Computed values

With HSE06, we obtain for a Hg-on-Ti substitution in rutile (TiO₂) (charge -1, spin 1/2, about Ci symmetry, nucleus: O with 2 Ti at 1.89 to 1.90 Å and 1 Hg at 2.11 Å, 2.11 Å from the atom with the most spin, mean of 2 alike) (remark: this charge is never the stable one) a ¹⁷O A-tensor eigenvalue of smallest magnitude of -29.1 MHz, an intermediate-magnitude principal value of the ¹⁷O hyperfine tensor of -29.8 MHz, an oxygen-17 hyperfine interaction tensor eigenvalue farthest from zero of -70.9 MHz and an A_iso^core(¹⁷O) of 11.7 MHz.

With PBEsol, we obtain for the band of the symmetric C-H stretch of CH3 bonded to N (mixed with the C-H stretch of CH3 bonded to N; 2 modes per cell) at the reacting site after the step N-H* + Mo(NtBu)2(NMe2)2 → N-Mo(NtBu)2(NMe2)* + HNMe2 on β-Si₃N₄(0001) with 6.0 NH₂/nm² and 6.0 NH/nm² (1.5 nm² per periodic cell) (remark: the product may have lower forms) a bond length averaged over the stretching bonds of 1.112 Å.

Calculations on a Zr-on-Al substitution neighboring a Ti-on-Al substitution in AlN (charge 0, spin 1, about Cs symmetry, nucleus: Al with 4 N at 1.86 to 1.89 Å, 5.46 Å from the atom with the most spin, mean of 2 alike) with HSE06 (remark: the ground state is unsure; the isotropic part lacks core polarization) yield an a_iso(²⁷Al) of 5.74 MHz and a ²⁷Al anisotropic hyperfine constant b (A∥ = a + 2b) of 0.46 MHz.

With PBEsol, we obtain for the solute In on the (111) surface of Ir in Fm-3m (unreconstructed, with the B step (close-packed, with a triangular microfacet), on the vicinal (332) surface with terraces 12.5 Å wide, one In per 8.1 Å of step, with In in place of a top-layer Ir atom in the terrace's middle) (remark: converged only to about 0.04 eV) a work function minus that of the bare surface of -0.21 eV.

With RPBE//r²SCAN+rVV10, we obtain for the ligand transfer F* + SiBr(CH3)3 → Br* + SiF(CH3)3, which hands Br to a top Ga atom (originally bonded to 3 F and 2 O) on fluorinated β-Ga₂O₃ (010) surface with an F coverage of 11.6 nm⁻² (1.37 nm² slab cell) (remark: not checked against measurements; the ligand ends on another atom; the surface is metastable, as it has a lower form) an energy change from the most tightly bound state found to the separated products of -0.09 eV.

With HSE06 on r²SCAN geometries, we obtain for an O atom (bonded to 2 Ga at 1.79 to 1.81 Å) in amorphous Ga-Zn mixed oxide with a molar Ga-to-Zn ratio of 5:1 (undefected host, quenched structure no. 3) (remark: such values missed their lab check; a learned potential made the glass) a ¹⁷O quadrupole coupling C_Q (eQV_zz/h) of -5.71 MHz.

Calculations on an intermediate of the gas-phase ligand exchange Ti(CH3)2Cl2 + Al(CH3)3 → Ti(CH3)3Cl + Al(CH3)2Cl (singlet, with both the old and the new bonds) with ωB97M-V//ωB97X-D3(BJ) (remark: not checked against measurements) yield a H_rel (298 K, separated reactants as zero) of -30.7 kJ/mol.

Calculations on an O atom (bonded to 2 In and 2 Zn; 2.75 Å from the defect) at an O vacancy holding one H (charge +1; as H on metal; the missing O was bonded to 2 In, 1 Ga and 1 Zn; nearest metals Ga at 1.7 Å, In at 2.2 Å, In at 2.5 Å, Zn at 2.5 Å and Ga at 3.2 Å) in amorphous In-Ga-Zn oxide (In:Ga:Zn = 2:1:3) with r2SCAN (remark: such values missed their lab check; a learned potential made the glass) yield a ¹⁷O quadrupole coupling C_Q (eQV_zz/h) of 2.44 MHz and a quadrupolar asymmetry parameter η_Q of 0.36.